Formula; Symmetry; Case; Theory; Result
ordered ZnS0.25Se0.25Te0.5; P-4m2; -; SevenNet-l3i5 (machine-learned potential); "modulus of rigidity (Hill average) 21.02 GPa; Young's modulus E in the Hill approximation 55.76 GPa; C11 84.92 GPa; C12 28.39 GPa; C13 45.71 GPa; C33 72.13 GPa"
CdBe4S3Te2; Imm2; -; PET-OMAD-S (machine-learned potential); "modulus of rigidity (Hill average) 35.30 GPa; Young's modulus E in the Hill approximation 90.57 GPa; Hill-averaged Poisson ratio 0.283; polycrystalline longitudinal elastic wave velocity v_l 5.172 km/s; polycrystalline shear wave velocity 2.845 km/s; Debye temperature Θ_D from the average sound velocity 353.6 K"
O1-nickel dioxide; -; -; r2SCAN+D3(BJ); "modulus of rigidity (Hill average) 51.43 GPa; Young's modulus E in the Hill approximation 127.7 GPa; C11 387.6 GPa; C12 91.08 GPa; C13 21.05 GPa"
Pd4W3V5; Imm2; -; PET-OMat-S (machine-learned potential); "modulus of rigidity (Hill average) 54.01 GPa; Young's modulus E in the Hill approximation 148.6 GPa; E − E(I4mm order, 50% unlike pairs) -78.13 meV atom⁻¹; Hill-averaged Poisson ratio 0.375; polycrystalline longitudinal elastic wave velocity v_l 4.849 km/s; polycrystalline shear wave velocity 2.166 km/s"
PtCoAs; F-43m; -; PET-OMat-S (machine-learned potential); "modulus of rigidity (Hill average) 26.48 GPa; Young's modulus E in the Hill approximation 75.45 GPa; C11 190.7 GPa; C12 155.0 GPa; C44 34.52 GPa; Hill-averaged Poisson ratio 0.425"
Zr2LaNaO6; R3; -; DFT-PBEsol; "modulus of rigidity (Hill average) 67.73 GPa; Young's modulus E in the Hill approximation 174.6 GPa; C11 260.2 GPa; C12 116.3 GPa; C13 85.20 GPa"
Rb2GeBr4; I4/mmm; lattice fixed to that of Cs2GeBr4; PET-MAD-S 1.6 (machine-learned potential); "modulus of rigidity (Hill average) 7.38 GPa; Young's modulus E in the Hill approximation 18.34 GPa; C11 34.47 GPa; C12 4.22 GPa; C13 4.04 GPa; C33 18.01 GPa"
HgSr2Ge; P4/mmm; P4/mmm atomic arrangement with 67% mixed pairs; DFT-PBEsol; "modulus of rigidity (Hill average) 22.80 GPa; Young's modulus E in the Hill approximation 57.01 GPa; Hill-averaged Poisson ratio 0.250; polycrystalline longitudinal elastic wave velocity v_l 3.244 km/s; polycrystalline shear wave velocity 1.873 km/s; Debye temperature Θ_D from the average sound velocity 202.3 K"